Computed values

Formula & Case & Theory & Remark & Result \\
\hline
alpha-cristobalite SiO2 (101) surface, single silanol coverage 4.9 /nm² & reaction La-O-H* + HfCl4 → La-O-HfCl3* + HCl (next cycle's ligand exchange; following O-H* + LaCp3 → O-La(C5H5)2* + CpH and then O-La(C5H5)2* + H2O → O-La(C5H5)(OH)* + CpH and then O-La(C5H5)(OH)* + H2O → O-La(OH)2* + CpH; the grafted La is bonded to two O and two OH of the surface), 1.63 nm² supercell & ωB97M-V//r2SCAN+rVV10 & r2SCAN+rVV10 missed its lab check on barriers; a higher saddle may lie on the way; a lower path may exist; other bonds change too; the reference surface relaxed to a lower form & forward reaction barrier from the adsorbed state 2.13 eV; apparent barrier referenced to separated reactants -0.63 eV; reverse reaction barrier relative to the adsorbed product state 0.04 eV; Ea,overall incl. desorption (largest energy increase from any state to a later one) 2.50 eV \\
interstitial H in a-InGaZnO4 at a reduced density of 4.75 g/cm³ & 168-atom model no. 7 & HSE06 (relaxed in HSE06) + transition-state theory with r2SCAN prefactors & a learned potential made the glass; the activation energy is too high, to judge by measurements & log10 D (cm²/s) at 100 °C, EF at the CBM, with trapping in charge state -1 -22.5; log10 D (cm²/s) at 200 °C, EF at the CBM, with trapping in charge state -1 -18.0; log10 D (cm²/s) at 300 °C, EF at the CBM, with trapping in charge state -1 -15.0; log10 D (cm²/s) at 400 °C, EF at the CBM, with trapping in charge state -1 -13.0 \\
bare ruthenium(0001) & tetrakis(dimethylamido)hafnium adsorbed on a full inhibitor layer of benzenethiol (bound by PhSH → C6H5* + S* + ½ H2; 1.9 per nm²), cell footprint 1.57 nm², gas pressure set to 10 Pa & transition-state theory on r2SCAN+rVV10 & not checked against measurements; with estimated vibrations & log10 of the equilibrium fractional coverage by the intact molecule at 250 °C, ignoring reactions -7.2 \\
polar orthorhombic (Pca21) HfO2 & (101) film, ε_biax = +2%, homogeneous ferroelectric switching, oxygen-crossing path, Pbcm intermediate structure & PBEsol & the same calculation in r2SCAN+rVV10 missed its lab check; real films switch at far lower fields & homogeneous-switching coercive field from the path's steepest slope, forward 19.5 MV/cm; intrinsic coercive field from the maximum slope of the switching path, backward 19.5 MV/cm \\